First-principles data

| Crystal | Symmetry | Theory | Remark | Largest on-site spin moment [μ_B] |
|---|---|---|---|---|
| Cr4NiGaS8 | I-4m2, no. 119 | HSE06 hybrid DFT | doubtful | 3.065 |
| PbFCl-type NdSF | - | DFT (PBEsol) | - | 2.968 |